With HSE06 on r²SCAN+rVV10 geometries, we obtain for GaSe 4-layer slab, AbbA/BccB/CbbC/AccA stacking (sites lettered from the bottom, anions in capitals) (remark: not checked against measurements) a CBM weight on layer 1 from the bottom of 19 %, a CBM weight on layer 2 from the bottom of 31 %, a CBM weight on layer 3 from the bottom of 31 % and a CBM weight on layer 4 from the bottom of 19 %.